Computed values

amorphous InGaZnO<sub>4</sub> quenched at 270 K/ps, O atom (bonded to 2 In, 1 Ga and 1 Zn; 2.44 Å from the defect) at interstitial H (charge -1; as H on metal; nearest metals Ga at 1.7 Å, Zn at 1.8 Å, Zn at 2.6 Å, In at 3.0 Å and Ga at 3.1 Å)
functional: HSE06 on r2SCAN geometries
remark: such values missed their lab check; a learned potential made the glass; usually not the lowest form at this charge
NQCC C_Q for ¹⁷O: 1.88 MHz